Formula & Case & Method & Result \\
\hline
otherwise clean GaN(10-10) having one scandium atom in the nearest like top site not bonded to the site & reaction H* + H* → H2(g) (recombinative desorption) at two bonded surface atoms (Ga-H and N-H), 1.32 nm² surface cell & r2SCAN+rVV10 & transition-state interatomic distance of the H–H bond made in the reaction 1.01 Å; transition-state interatomic distance of the Ga–H bond broken in the reaction 2.36 Å; transition-state interatomic distance of the N–H bond broken in the reaction 1.41 Å; minimum possible magnitude of the imaginary frequency at the saddle point 1330 1/cm \\
H-saturated diamond(110) & reaction H(g) + H* → H2(g) (abstraction by a radical) at a surface C atom, 1.07 nm² surface cell & r2SCAN+rVV10 & transition-state interatomic distance of the H–H bond made in the reaction 1.04 Å; transition-state interatomic distance of the C–H bond broken in the reaction 1.25 Å; minimum possible magnitude of the imaginary frequency at the saddle point 873 1/cm \\